Simulation summary

When In2NP (P3m1) is calculated with WC, the density of states within about 0.2 eV of the Fermi level is 0.126 states/eV per atom. We ran PBE+D3(BJ) on ZrSnSe4 (C2/m) (+2% uniaxial strain along [001]) and found that its density of states within about 0.2 eV of the Fermi level is 0.260 states/eV per atom, its energy relative to the unstrained cell is 2.303 meV/atom and its uniaxial stress, positive in tension is 1.430 GPa. When Cd2InAsO2 (I4/mmm) is calculated with r²SCAN, the density of states within about 0.2 eV of the Fermi level is 0.094 states/eV per atom. When AsVSe4 (P-6m2) (in the SbVSe4 lattice) is calculated with DFT-LDA, the density of states within about 0.2 eV of the Fermi level is 0.478 states/eV per atom, the spin polarisation near the Fermi level is -25.19 % and the largest spin moment on one atom is 0.913 μB.